Hf5Rh4Cu [P4/mmm]; GGA-PBEsol; incompressibility 181 GPa
Fe3As [Pm-3m]; LDA (remark: doubtful); incompressibility 259 GPa
AmP [Fm-3m]; GGA-PBEsol; incompressibility 84 GPa
VTa3NbC5 [R3m]; GGA-PBEsol; incompressibility 332 GPa
HfTi2Pt2NiAl3 [Amm2]; PET-OMat-S (machine-learned potential); incompressibility 147 GPa
La2PtAl6Si4 [R-3m]; GGA-PBEsol; incompressibility 89 GPa
Ag4SiGeTe6 [Cm]; PET-OMat-S (machine-learned potential); incompressibility 39 GPa
InAl2NAs2 [P3m1]; PET-OMat-S (machine-learned potential); incompressibility 75 GPa